Calculated properties

Task: estimate the result of a mean-field microkinetic model on RPBE//rev-vdW-DF2 (worse than guessing on published processes) for thermal ALD Rh on Rh(100), pulse sequence [RhCl(CO)2]2 → H2O (doses: 10 Pa for 2 s then 100 Pa for 10 s, with 5 s purges) (remark: this model missed its lab check; the model has no sink for the precursor's carbon, so any that stays limits growth; saturation is unsure, as dense layers rebuild the surface; unlimited, CVD-like growth from an endless supply of gas).
Answer: net growth per cycle (GPC) of Rh at 200 °C 2.5 atoms/nm², net growth per cycle (GPC) of Rh at 300 °C 320 atoms/nm² and net growth per cycle (GPC) of Rh at 400 °C 6300 atoms/nm²